Calculated properties

Task: estimate the r2SCAN result for Cu2TaO4 (I41/amd).
Answer: total magnetic moment per atom 0.14 μB/atom

Q: What does r2SCAN give for NaCrP2S6 (P21/c)?
A: The modulus of rigidity is 9 GPa and the Young's modulus is 24 GPa.

Q: What does r2SCAN give for LaAu2InO4 (P-1)?
A: The cell volume per atom is 15.5 Å³ per atom.

Q: What does r2SCAN give for Mn2SiN3 (Cmc2_1, #36)?
A: The maximum local magnetic moment is 3.50 Bohr magnetons, the magnetisation μ0M is 0.00 T, the spin polarization ratio at the Fermi energy (absolute value) is 0.00 % and the energy of the lowest non-ferromagnetic order relative to the ferromagnetic state is -249 meV per magnetic atom.